Computed values

In7AlAs8 (F-43m), holes by HSE06 with spin–orbit coupling -> peak relaxation-time-normalized power factor at 300 K 7.2 ×10¹⁰ W/(m K² s), peak relaxation-time-normalized power factor at 600 K 25 ×10¹⁰ W/(m K² s), peak relaxation-time-normalized power factor at 900 K 45 ×10¹⁰ W/(m K² s)
Li16N8OTa2 (R-3, no. 148), free holes by r2SCAN with spin–orbit coupling -> peak relaxation-time-normalized power factor at 300 K 16 ×10¹⁰ W/(m K² s), peak relaxation-time-normalized power factor at 600 K 17 ×10¹⁰ W/(m K² s), peak relaxation-time-normalized power factor at 900 K 16 ×10¹⁰ W/(m K² s)
Ho3Mn3Ga2Si (P-62m) by r2SCAN meta-GGA -> frequency-pressure slope of the highest phonon mode 6.8 cm-1/GPa, Grüneisen parameter γi of the highest-wavenumber mode 1.76, minimum mode Grüneisen parameter for frequencies at or above 50 cm-1 0.9, volumetric elastic modulus 79 GPa
CoFeGaTi (F-43m, no. 216), electron transport by HSE06 with spin–orbit coupling -> peak relaxation-time-normalized power factor at 300 K 37 ×10¹⁰ W/(m K² s), peak relaxation-time-normalized power factor at 600 K 79 ×10¹⁰ W/(m K² s), peak relaxation-time-normalized power factor at 900 K 100 ×10¹⁰ W/(m K² s)